Computed values

r²SCAN+rVV10 run on Ba₃Ti₂O₇ in I4/mmm finished: volume = 14.1 Å³ per atom
PBE0 run on La₂Si₃O₉ in P6₃/m finished: volume = 14.8 Å³ per atom